Simulation summary

transition-state theory on RPBE with PBEsol's prefactor run on stepped Cu(100) with a single Cu adatom and a close-packed step having Ta at every second edge position (remark: the same calculation in r2SCAN+rVV10 missed its lab check on barriers; the added element's arrangement is assumed; only a scale, as the barrier is under 3 kT) finished: hopping rate per path along the step edge, at its foot, at 250 °C = 1.9e+11 s⁻¹, hopping rate per path along the step edge, at its foot, at 400 °C = 3.5e+11 s⁻¹
transition-state theory on PBEsol run on single Rh adatom at a B-type step on Rh(111) with 50% Mg in the edge row, at every other site (remark: the same calculation in r2SCAN+rVV10 missed its lab check on barriers; the adatom is metastable, as it's lower once it enters or rearranges the surface; the added element's arrangement is assumed) finished: hopping rate per path along the step edge, at its foot, at 25 °C = 2.3 s⁻¹, hopping rate per path along the step edge, at its foot, at 100 °C = 600 s⁻¹, hopping rate per path along the step edge, at its foot, at 250 °C = 340000 s⁻¹, hopping rate per path along the step edge, at its foot, at 400 °C = 1.1e+07 s⁻¹